First-principles data

## amorphous InGaZnO4 of low density (4.75 g/cm³), O atom (bonded to 2 In and 1 Ga; 3.18 Å from the defect) at interstitial H (charge -1; as a hydroxyl; nearest metals Zn at 2.3 Å, In at 2.6 Å, In at 2.7 Å, In at 2.8 Å and Ga at 2.9 Å)
LAK on r2SCAN geometries results
remark: such values missed their lab check; a learned potential made the glass; metals trap two of the electrons, and in HSE06 such forms are almost never as stable as charge +1; includes a lasting rearrangement of the glass
quadrupole coupling C_Q of ¹⁷O: 5.03 MHz